DFT results

[r2SCAN] Al1 Ba1 O8 Sb2 (space group P3̄m1, #164): D_calc = 4.496 g/cm3, average nearest-neighbor distance = 1.945 Å, unit-cell parameter a = 5.646 Å, unit-cell parameter c = 7.168 Å, average distance from the Sb site to its 4 nearest neighbors = 1.865 Å
[r²SCAN+rVV10] W2SnSe3S2Te (space group Cm): D_calc = 7.299 g/cm3, average nearest-neighbor distance = 2.515 Å, unit-cell parameter a = 17.50 Å, lattice parameter b = 3.417 Å, unit-cell parameter c = 7.372 Å, conventional unit-cell parameter β = 109.2 deg
[r2SCAN] BaYTe2 (space group P4/mmm): D_calc = 5.571 g/cm3, average nearest-neighbor distance = 3.288 Å, unit-cell parameter a = 4.671 Å, unit-cell parameter c = 6.576 Å, average distance from the Y site to its 6 nearest neighbors = 3.298 Å
[r2SCAN] Y2N (space group I41/amd): D_calc = 5.100 g/cm3, average nearest-neighbor distance = 2.425 Å, unit-cell parameter a = 4.833 Å, unit-cell parameter c = 10.70 Å, average distance from the Y site to its 3 nearest neighbors = 2.439 Å
[r2SCAN] SrPtP (space group P-6m2): D_calc = 7.897 g/cm3, average nearest-neighbor distance = 2.670 Å, unit-cell parameter a = 4.099 Å, unit-cell parameter c = 4.532 Å, average distance from the Pt site to its 3 nearest neighbors = 2.367 Å
[r2SCAN] Ag1 Mg1 Sn1 (space group F4̄3m, #216): D_calc = 6.125 g/cm3, average nearest-neighbor distance = 2.806 Å, unit-cell parameter a = 6.480 Å, average distance from the Ag site to its 8 nearest neighbors = 2.806 Å
[PBEsol] Ag3CuAl2 (space group Pm): D_calc = 8.033 g/cm3, average nearest-neighbor distance = 2.661 Å, unit-cell parameter a = 4.135 Å, lattice parameter b = 3.595 Å, unit-cell parameter c = 6.445 Å, conventional unit-cell parameter β = 107.9 deg
[r2SCAN] Al1 Pt6 Ti1 (space group P4/mmm, #123): D_calc = 17.37 g/cm3, average nearest-neighbor distance = 2.753 Å, unit-cell parameter a = 3.907 Å, unit-cell parameter c = 7.799 Å, average distance from the Al site to its 12 nearest neighbors = 2.768 Å
[r2SCAN] Ga1 I5 Na4 (space group I4/m, #87): D_calc = 3.852 g/cm3, average nearest-neighbor distance = 3.226 Å, unit-cell parameter a = 10.28 Å, unit-cell parameter c = 6.502 Å, average distance from the Na site to its 6 nearest neighbors = 3.242 Å
[r2SCAN] AcZn2PAs2N2 (space group Fmm2): D_calc = 6.671 g/cm3, average nearest-neighbor distance = 2.127 Å, unit-cell parameter a = 7.873 Å, lattice parameter b = 9.725 Å, unit-cell parameter c = 7.369 Å, avg. NN distance (N) = 1.615 Å
[r2SCAN] Ge1 Hf1 Mg2 Se6 (space group R3, #146): D_calc = 5.467 g/cm3, average nearest-neighbor distance = 2.610 Å, unit-cell parameter a = 6.683 Å, unit-cell parameter c = 18.22 Å, average distance from the Hf site to its 6 nearest neighbors = 2.656 Å
[HSE06] Ge2 Pb3 S3 Se2 (space group R3m, #160): D_calc = 6.702 g/cm3, average nearest-neighbor distance = 2.783 Å, unit-cell parameter a = 4.096 Å, unit-cell parameter c = 52.23 Å, average distance from the Ge site to its 6 nearest neighbors = 2.835 Å
[r2SCAN] Ba2TiS2Te2 (space group I4/mmm): D_calc = 5.132 g/cm3, average nearest-neighbor distance = 2.812 Å, unit-cell parameter a = 4.892 Å, unit-cell parameter c = 17.35 Å, average distance from the Ti site to its 4 nearest neighbors = 2.446 Å
[r2SCAN] B2 Ir1 Mn2 (space group Cmmm, #65): D_calc = 10.68 g/cm3, average nearest-neighbor distance = 2.059 Å, unit-cell parameter a = 2.973 Å, lattice parameter b = 10.95 Å, unit-cell parameter c = 3.093 Å, average distance from the Ir site to its 2 nearest neighbors = 2.248 Å
[r2SCAN] Cd1 O1 (space group R3m, #160): D_calc = 6.456 g/cm3, average nearest-neighbor distance = 2.203 Å, unit-cell parameter a = 3.633 Å, unit-cell parameter c = 26.01 Å, d_min(Cd–any atom) = 2.202 Å; vs experimental value: Cd1 O1 (cubic, Fm-3m): density 8150 kg/m³ (298 K)
[r2SCAN] LaNbSe4 (space group P2/c): D_calc = 5.614 g/cm3, average nearest-neighbor distance = 2.608 Å, unit-cell parameter a = 6.744 Å, lattice parameter b = 7.074 Å, unit-cell parameter c = 7.005 Å, conventional unit-cell parameter β = 104.2 deg